gallium aluminum oxide Ga3AlO6 (space group P-1), Cl dopant on an O site, 2i site at (0.23, 0.33, 0.39) by HSE06 -> transition level above valence band (+1/0) 4.59 eV, transition level below conduction band (+1/0) 0.04 eV
samarium cobalt scandium oxide Sm2CoScO6 (space group P2_1/c), N dopant on an O site, Wyck. 4e, frac. coords [0.14, 0.21, 0.45] by r2SCAN with HSE06 band edges (remark: 4f levels left out) -> transition level above valence band (+1/0) 1.77 eV, transition level below conduction band (+1/0) 2.53 eV, transition level above valence band (0/-1) 2.31 eV, transition level below conduction band (0/-1) 1.99 eV